DFT results

MACE-MPA-0 (machine-learned potential) predicts that TaIr₂Al (space group P4/mmm) has a G_VRH of 124.6 GPa, an isotropic Young's modulus in the Voigt–Reuss–Hill (VRH) scheme of 324.3 GPa, a stiffness matrix element C11 of 488.1 GPa, a stiffness matrix element C12 of 161.1 GPa, a stiffness matrix element C13 of 192.7 GPa and a stiffness matrix element C33 of 388.8 GPa.